{"compound": "Au1 S2 Sb1", "space_group": "#2", "method": "r2SCAN+rVV10", "electron mass within layers [m_e]": 0.51, "electron density of states mass [m_e]": 0.74, "effective density of conduction states at 300 K [per cm³]": 1.6e+19, "distance to the next conduction band [eV]": 0.83, "hole mass [m_e]": 0.77, "hole mass within layers [m_e]": 0.55}